HISS predicts that a neutral Cr-on-Co antisite in Nb2Cr3Co [R-3m] (24-atom cell) has a density of states N(E) averaged over approximately EF ± 0.4 eV of 0.629 states/eV per atom.

hybrid DFT (HSE06) gives Hf5Zn2Ga [I4/mmm] a calculated Eg of 0.00 eV.

hybrid DFT (HSE06) predicts that the (110) surface of FeZn [P4/mmm] (5.4 Å film) has a calculated Eg of 0.00 eV.

MACE-MPA-0 (machine-learned potential) gives Ru substituting for Nb in rock-salt NbC [Fm-3m] (1 in 16) a substitution energy E_sub of 3.01 eV.

B3LYP predicts that Y6ScAlN8 [R-3m] has a calculated largest gap near EF of 1.625 eV and a calculated HOMO-LUMO gap of 1.625 eV.

hybrid DFT (HSE06) gives a neutral O monovacancy (V_O) (next to 1 Fe) in Ba3FeO4 [R-3c] (32-atom host supercell) a calculated largest gap near EF of 1.488 eV, a calculated HOMO-LUMO gap of 0.697 eV, a M_tot per cell of 14 Bohr magnetons and a maximum local spin moment of 3.340 Bohr magnetons.

DFT (r2SCAN) predicts that a (11-20) slab of Mg2Cd3S4Te [R3m] (8.3 Å thick film) has an electron affinity of 3.88 eV.

DFT (r2SCAN) gives MgZnMo2N4 [P-3m1] a unit-cell parameter a of 2.899 angstrom and a cell length c of 10.83 angstrom.

hybrid DFT (HSE06) predicts that a (11-20) slab of CaY2Te3 [P-3m1] (6.5 Å thick film) has a density of states N(E) averaged over approximately EF ± 0.2 eV of 0.369 states/eV per atom.

DFT (PBEsol) predicts that HfBC [P-6m2] (remark: doubtful: the cell and its end members may not have kept one structure) has a HfB2–HfC2 mixing energy (P6/mmm endmembers as reference) of 107.9 meV/atom.

SevenNet-0 (machine-learned potential) predicts that Ta2Cr3Fe [R-3m] has an average volume per atom of 13.7 Å3/atom.

HSEsol predicts that a sheet of W2SeTe3 [Cm] (3 layers) has a calculated lowest direct band-gap energy E_dir of 1.063 eV.

vdW-DF-cx gives a (110) film of NiCu4 (about 8 Å thick ({210} on the underlying cubic axes), with Co for the outermost Cu) a net spin moment of 0.48 μB per atom.

r²SCAN+SOC gives a Sn atom occupying a Ga lattice site (Sn_Ga) (site 2 of 4) in Ga4Al2AsSb5 [P1] (1 out of 12) a calculated HOMO-LUMO gap of 0.000 eV.

GAM gives a (0 1 0) slab of ZnWO4 [P2_1/c] (11.7 Å thick film) an electron affinity of 4.62 eV.

HISS predicts that a Se atom occupying a S lattice site (Se_S) (site 2 of 3) in a sheet of W2S3Te (4.17% Se-doped) has a calculated largest gap near EF of 2.215 eV and a calculated HOMO-LUMO gap of 2.215 eV.